Calculated properties

IrSeF in P3m1 was studied in HSE06+D3, where its elastic constant C33 equals 31.48 GPa, its elastic constant C44 equals 13.58 GPa and its Poisson's ratio (Hill average) equals 0.249.

Within DFT-PBEsol, Ta2MoCrN4 in P-6m2 is found to have an elastic constant C33 of 802.5 GPa, an elastic constant C44 of 216.6 GPa, a Poisson's ratio (Hill average) of 0.242, a longitudinal speed of sound in a polycrystal of 7.359 km/s, a transverse speed of sound in a polycrystal of 4.294 km/s and an elastic Debye temperature of 663.9 K.

CsNa2NbSe4 in I-42m was studied in DFT-PBEsol, where its elastic constant C33 equals 24.35 GPa, its elastic constant C44 equals 4.13 GPa, its Poisson's ratio (Hill average) equals 0.364, its longitudinal speed of sound in a polycrystal equals 2.653 km/s, its transverse speed of sound in a polycrystal equals 1.228 km/s and its elastic Debye temperature equals 129.3 K.

Within DFT-r2SCAN, Sc5C3N in P63mc is found to have an elastic constant C33 of 179.4 GPa, an elastic constant C44 of 42.68 GPa, a Poisson's ratio (Hill average) of 0.355, a longitudinal speed of sound in a polycrystal of 7.431 km/s, a transverse speed of sound in a polycrystal of 3.527 km/s and an elastic Debye temperature of 472.1 K.

Rh2CoGe in I4/mmm was studied in DFT-PBEsol, where its elastic constant C33 equals 314.6 GPa, its elastic constant C44 equals 120.2 GPa, its Poisson's ratio (Hill average) equals 0.336, its longitudinal speed of sound in a polycrystal equals 5.678 km/s, its transverse speed of sound in a polycrystal equals 2.823 km/s and its elastic Debye temperature equals 402.9 K.

MgSn3S4 in R-3m was studied in DFT-r2SCAN, where its elastic constant C33 equals 99.48 GPa, its elastic constant C44 equals 44.95 GPa, its Poisson's ratio (Hill average) equals 0.282, its longitudinal speed of sound in a polycrystal equals 4.802 km/s, its transverse speed of sound in a polycrystal equals 2.647 km/s and its elastic Debye temperature equals 309.1 K.

Hf6ZnBi2 in P-62m was studied in DFT-PBEsol, where its elastic constant C33 equals 160.0 GPa, its elastic constant C44 equals 71.58 GPa, its Poisson's ratio (Hill average) equals 0.282, its longitudinal speed of sound in a polycrystal equals 3.829 km/s, its transverse speed of sound in a polycrystal equals 2.111 km/s and its elastic Debye temperature equals 252.5 K.

In3Al5As3Sb5 in R3m (keeping the Ga3Al5As3Sb5 lattice) was studied in DFT-r2SCAN, where its elastic constant C33 equals 138.0 GPa, its elastic constant C44 equals 26.12 GPa, its Poisson's ratio (Hill average) equals 0.325, its longitudinal speed of sound in a polycrystal equals 4.822 km/s, its transverse speed of sound in a polycrystal equals 2.453 km/s and its elastic Debye temperature equals 273.6 K.

TiPt2S2Se4 in P3m1 (under an applied pressure of 0.5 GPa) was studied in r²SCAN+rVV10, where its elastic constant C33 equals 34.09 GPa, its elastic constant C44 equals 20.48 GPa and its Poisson's ratio (Hill average) equals 0.244.

Within DFT-PBEsol, TaNi6Sb in P4/mmm is found to have an elastic constant C33 of 285.5 GPa, an elastic constant C44 of 88.91 GPa, a Poisson's ratio (Hill average) of 0.324, a longitudinal speed of sound in a polycrystal of 5.392 km/s, a transverse speed of sound in a polycrystal of 2.751 km/s and an elastic Debye temperature of 398.6 K.

Within DFT-PBEsol, Ba2SrAlO in P4/mmm (on the lattice of Ba2SrInO) is found to have an elastic constant C33 of 60.72 GPa, an elastic constant C44 of 25.70 GPa, a Poisson's ratio (Hill average) of 0.248, a longitudinal speed of sound in a polycrystal of 3.782 km/s, a transverse speed of sound in a polycrystal of 2.190 km/s and an elastic Debye temperature of 232.2 K.

In2Al4As5Sb in P3m1 was studied in DFT-r2SCAN, where its elastic constant C33 equals 139.9 GPa, its elastic constant C44 equals 29.22 GPa, its Poisson's ratio (Hill average) equals 0.268, its Vickers hardness (empirical estimate) equals 5.395 GPa, its longitudinal speed of sound in a polycrystal equals 5.014 km/s and its transverse speed of sound in a polycrystal equals 2.823 km/s.

Within DFT-PBEsol, Sc3HfCd4 in P4/mmm is found to have an elastic constant C33 of 98.45 GPa, an elastic constant C44 of 67.00 GPa and a Poisson's ratio (Hill average) of 0.323.

Within DFT-HSE06, CdSnCl6 in R-3 is found to have an elastic constant C33 of 52.73 GPa, an elastic constant C44 of 16.07 GPa, a Poisson's ratio (Hill average) of 0.253, a longitudinal speed of sound in a polycrystal of 3.377 km/s, a transverse speed of sound in a polycrystal of 1.941 km/s and an elastic Debye temperature of 217.8 K.

BaSc2Al2O7 in P63/m (under an applied pressure of 4.5 GPa) was studied in DFT-PBEsol, where its elastic constant C33 equals 284.5 GPa, its elastic constant C44 equals 63.72 GPa, its Poisson's ratio (Hill average) equals 0.311, its longitudinal speed of sound in a polycrystal equals 7.660 km/s, its transverse speed of sound in a polycrystal equals 4.013 km/s and its elastic Debye temperature equals 569.5 K.

Within DFT-PBEsol, TiNb2Ru4Al in R-3m is found to have an elastic constant C33 of 388.1 GPa, an elastic constant C44 of 118.8 GPa, a Poisson's ratio (Hill average) of 0.300, a longitudinal speed of sound in a polycrystal of 6.496 km/s, a transverse speed of sound in a polycrystal of 3.470 km/s and an elastic Debye temperature of 472.4 K.